Computed values

Crystal; Space group; System; Functional; Result
Ga4Sr3O9; P-1; neutral V_O; r2SCAN; net magnetic moment of the vacancy supercell relative to the pristine supercell 0.00 Bohr magnetons
CoOs; Pmma; -; r2SCAN; "ρ_calc 16.86 g/cm^3; formation energy with respect to competing phases 190 meV per atom; cohesion energy 6.23 eV per atom; density of states at the Fermi energy 0.76 per eV per atom"